## Cr2MnO8V (C2/m)
PBE+U results
lattice parameter a: 9.961 angstrom
unit cell dimension b: 8.984 angstrom
c-axis lattice parameter: 6.877 angstrom
lattice angle β of the conventional cell: 106.6 degrees